DFT results

r2SCAN gives Hg7In4 [P4/mmm] a net magnetic moment of 0.0 μB per atom.

r2SCAN predicts that potassium dititanate [C2/m] has an electronic permittivity of 3.37.